First-principles data

gaseous InMe2(tBu), name: (tert-butyl)dimethylindium by binary-encounter-Bethe (BEB) theory on Hartree-Fock orbitals with an ωB97M-V threshold (remark: not checked against measurements) -> total cross section for ionization by electron impact at 10 eV 0.473 Å², total cross section for ionization by electron impact at 12 eV 1.18 Å², total cross section for ionization by electron impact at 15 eV 2.91 Å², total cross section for ionization by electron impact at 20 eV 7.60 Å², total cross section for ionization by electron impact at 30 eV 14.3 Å², total cross section for ionization by electron impact at 50 eV 19.9 Å²
gas-phase DEA reaction MoF3Cl + e⁻ → MoF2Cl + F⁻ by ωB97M-V//ωB97X-D3(BJ) (remark: not checked against measurements) -> Eth (thermochemical, 0 K) 1.20 eV